DFT results

PBEsol+U predicts that Mg2NiSO3 (#38) (remark: doubtful: it includes the strain energy of another functional's geometry) has a Mg2NiO4–Mg2NiS4 mixing energy (Cmmm endmembers as reference) of -20.89 meV per atom.